Calculated properties

Formula; Symmetry; expt.; Theory; Result
LuNi2CuZn2 intermetallic; Cmmm; -; DFT (r2SCAN); volume 14 Å³/atom
SnO2; C2/m; SnO2 (P42/mnm): band gap 3.5 eV (n-type electrode); hybrid DFT (HSE06); calculated direct gap E_g^dir 3.04 eV